C5GeSi5Sn in Pm by SG4 -> density of states within about 0.4 eV of the Fermi level 0.083 states/eV per atom
Mg2Pd3Zr3 in P63/mcm, neutral Zr_Mg center, supercell size: 32 atoms by r²SCAN -> density of states within about 0.4 eV of the Fermi level 0.804 states/eV per atom
Au4In3Sb in Cm by TM -> density of states within about 0.4 eV of the Fermi level 0.342 states/eV per atom
AgLaMg in P-62m by HSE12 -> density of states within about 0.4 eV of the Fermi level 0.694 states/eV per atom
InSb2Zr in Amm2, Ti_Zr center, sublattice concentration 1/6 by r²SCAN -> density of states within about 0.4 eV of the Fermi level 0.348 states/eV per atom
AsSn4Te7 in P-3m1, P_Te center (site 4 of 4), sublattice concentration 1/21 by r²SCAN+rVV10 -> density of states within about 0.4 eV of the Fermi level 0.428 states/eV per atom
AlMo5PtTi in Pmm2, neutral Mo_Pt center, supercell size: 32 atoms by r²SCAN -> density of states within about 0.4 eV of the Fermi level 0.863 states/eV per atom
CuPSiZr in P4/nmm, neutral V_Zr center, supercell size: 32 atoms by LDA -> density of states within about 0.4 eV of the Fermi level 0.283 states/eV per atom
Au3Ag3Al2 in P-62m, Hg substituting for Au, 1 in 9 by PBEsol -> density of states within about 0.4 eV of the Fermi level 0.225 states/eV per atom
B2Ir3Y in P6/mmm by PBEsol -> density of states within about 0.4 eV of the Fermi level 0.337 states/eV per atom
MoIrCo3Ni3 in P-4m2, Pt substituting for Ni (next to 4 Co, 4 Ir and 4 Ni), 1 in 12 by PBEsol -> density of states within about 0.4 eV of the Fermi level 1.324 states/eV per atom, spin polarisation near the Fermi level -17.07 %, net spin moment of the cell 13.94 μB, largest spin moment on one atom 0.972 μB
Cu3Mg4Rh in P4/mmm by HISS -> density of states within about 0.4 eV of the Fermi level 0.317 states/eV per atom
Zr3AlC2 MAX phase in P63/mmc, Ta substituting for Zr (3-fold site), 1 in 24 by optB88-vdW -> density of states within about 0.4 eV of the Fermi level 0.302 states/eV per atom
Zr5P2Se4 in C2/m, neutral Zr vacancy (site 2 of 3), 33-atom cell by HSE06+D3(BJ) -> density of states within about 0.4 eV of the Fermi level 0.300 states/eV per atom
CrAl7 in Fm-3m, neutral Al vacancy (next to 10 Al and 2 Cr), 32-atom cell by mBEEF -> density of states within about 0.4 eV of the Fermi level 0.372 states/eV per atom, spin polarisation near the Fermi level 12.24 %, largest spin moment on one atom 3.496 μB
CSb2Sc2Y2 in I4/mmm, Bi_Sb center, sublattice concentration 1/10 by HSE06 -> density of states within about 0.4 eV of the Fermi level 0.618 states/eV per atom
AlCuPt2 in I4/mmm, neutral V_Cu center, supercell size: 32 atoms by r²SCAN-L -> density of states within about 0.4 eV of the Fermi level 0.271 states/eV per atom
AgAu2Pd5 in Pbam, neutral Ag_Au center, supercell size: 32 atoms by WC -> density of states within about 0.4 eV of the Fermi level 1.077 states/eV per atom
CuAu-type NiPt by vdW-DF-cx+SOC -> density of states within about 0.4 eV of the Fermi level 1.547 states/eV per atom, largest orbital moment on one atom, in size 0.063 μB
HfMn8Ni7 in Fd-3m, two solute atoms far from each other by PBEsol -> density of states within about 0.4 eV of the Fermi level 0.835 states/eV per atom, spin polarisation near the Fermi level -38.29 %, net spin moment of the cell 61.43 μB, largest spin moment on one atom 3.371 μB
GeMn4Rh4Ru4Si3 in P-43m by r²SCAN -> density of states within about 0.4 eV of the Fermi level 0.454 states/eV per atom, spin polarisation near the Fermi level 89.16 %, largest spin moment on one atom 3.640 μB
Ni15SbSn4 in P4/mmm, Bi_Sn center (site 1 of 2), dopant: Bi, 25% by HISS (remark: doubtful: the average over energy may be far from the value at the Fermi level itself, and can even change the other way) -> density of states within about 0.4 eV of the Fermi level 0.303 states/eV per atom
TiTaAl4 in I-4m2, neutral Ta vacancy, 24-atom cell by HSE06 -> density of states within about 0.4 eV of the Fermi level 0.329 states/eV per atom
Au2Sn2Zn3 in P63/mmc, neutral O_i center, supercell size: 42 atoms by PBEsol -> density of states within about 0.4 eV of the Fermi level 0.305 states/eV per atom
AsNb3Te3 in P63/m, Sn_As center, sublattice concentration 1/6 by LDA -> density of states within about 0.4 eV of the Fermi level 0.472 states/eV per atom
CaGePtSi2 in I4mm, As_Ge center, sublattice concentration 1/9 by HSE06 -> density of states within about 0.4 eV of the Fermi level 0.235 states/eV per atom
MgNi9Y2 in C2/m, Hf_Y center, sublattice concentration 1/6 by PBEsol -> density of states within about 0.4 eV of the Fermi level 0.984 states/eV per atom, spin polarisation near the Fermi level -18.18 %, net spin moment of the cell 5.057 μB, largest spin moment on one atom 0.307 μB
Hf3C2Sb in P63/mmc by MS0 -> density of states within about 0.4 eV of the Fermi level 0.324 states/eV per atom
NbPtSi in Pnma by r²SCAN+SOC -> density of states within about 0.4 eV of the Fermi level 0.527 states/eV per atom
CaCo2GeSi in I4mm, In_Ge center, dopant: In, 20% by HSE06 -> density of states within about 0.4 eV of the Fermi level 0.241 states/eV per atom
MoTa7 in C2/m, Nb_Ta center (next to 8 Ta), sublattice concentration 1/28 by PBEsol -> density of states within about 0.4 eV of the Fermi level 1.201 states/eV per atom
LaPtNiAl in R3m by vdW-DF2 -> density of states within about 0.4 eV of the Fermi level 0.595 states/eV per atom